Simulation summary

PBE0-D3(BJ)//ωB97X-D3(BJ) run on gas-phase dissociation Ir(hfac) → Ir + hfac, hfac: hexafluoroacetylacetonato (remark: not checked against measurements; includes a large, rough spin-orbit shift) finished: BDE at 0 K = 3.44 eV
r²SCAN+rVV10 run on tetragonal (P42/nmc) HfO2 with Sn on 6.25% of the cation sites and uncompensated vacancies on 1.56% of the O sites, stress-free, one quasi-random Hf30Sn2O63 cell (remark: this method missed its lab check; the tetragonal cell is distorted, and is tetragonal only on average) finished: ΔE relative to the polar Pca2_1 phase = 50.8 meV per formula unit
DD-PBE0 on r²SCAN geometries run on interstitial Zn in phosphosilicate glass, one P to every eight Si, charge 0, mean over cells' lowest sites (remark: not checked against measurements; the glass is a bond-switching model) finished: solution energy relative to a free Zn atom = -0.12 eV
LAK on r²SCAN+rVV10 geometries run on P-doped 2H-WS2 (P63/mmc) with 1.56% of S sites substituted (5.7×10²⁰ cm⁻³), bulk layered crystal, periodic array of neutral dopants, at the undoped r2SCAN+rVV10 lattice, no spin-orbit coupling (remark: not checked against measurements) finished: rigid-band Fermi energy measured downward from the valence band edge of the dopant-free host at matched hole density = 0.368 eV, density of states at the Fermi energy for a rigid-band model of the pristine host with equal hole density = 2.6e+21 per eV per cm³
LAK on r²SCAN geometries run on amorphous Ga-Zn-O with Ga:Zn = 2:1, Ga atom (neighbours O at 1.79, 1.85, 1.88 and 1.90 Å; nearest metal Zn at 3.05 Å; 7.38 Å from the defect) at an O vacancy holding one H (charge 0; as H on metal; the missing O was bonded to 2 Ga and 2 Zn; nearest metals Zn at 1.7 Å, Ga at 2.1 Å, Zn at 2.4 Å, Ga at 2.5 Å and Ga at 3.5 Å) (remark: not checked against measurements; a learned potential made the glass; the isotropic part lacks core polarization; this form is never the stable one in HSE06) finished: ⁶⁹Ga isotropic hyperfine coupling constant = 96.0 MHz, ⁶⁹Ga hyperfine tensor eigenvalue closest to zero = 91.0 MHz, ⁶⁹Ga hyperfine coupling A_yy (intermediate-magnitude principal value) = 93.0 MHz, principal ⁶⁹Ga hyperfine coupling constant of largest magnitude = 103 MHz
RPBE//rev-vdW-DF2 run on the reaction CH2NC(CH3)NC* → CH3CNCH2* + CN* on Ni-terminated δ-Ni2Si(100) (axes b < a < c) (remark: not checked against measurements) finished: reaction energy E_rxn, non-interacting separate adsorbates = -0.45 eV
r2SCAN meta-GGA run on wurtzite ZnO, Ta at an interstitial site (Ta_i) (remark: this charge state isn't settled) finished: Bader charge of the Ta atom in charge state +5 = 3.00 e
HSE06 ΔSCF run on SiO2 on the polar faces of 4H-SiC (model 4), O atom (bonded to 2 Si at 1.63 to 1.64 Å with an angle of 134°; 5.4 Å into the amorphous SiO2 from the interface at the C face (000-1) of 4H-SiC) in a stack (remark: atoms' shifts narrowly missed their lab check; one small model of the interface) finished: E_B − ⟨E_B⟩ for O 1s (average taken inside the amorphous SiO2) = 0.07 eV